| Compound | Space group | Theory | Rigidity modulus [GPa] | Young's modulus [GPa] | Poisson's coefficient ν | Calculated density [g/cm3] | B [GPa] | Universal anisotropy index A^U |
|---|---|---|---|---|---|---|---|---|
| Sr4Ti3Nb2O15 | R-3m | r²SCAN | 116 | 291 | 0.25 | 5.04 | 194 | 0.08 |
| La3Si2O7Cl3 | P2_1 | r²SCAN | 44.5 | 114 | 0.28 | 4.67 | 85.0 | 0.06 |